Calculated properties

Task: estimate the DFT (r2SCAN) result for YScRh5P2 (P4/mmm).
Answer: theoretical density 8.53 g/cm^3, signed distance to the hull of all other phases (positive above) -29 meV/atom, E_coh 5.78 eV/atom and DOS at EF 0.38 per eV per atom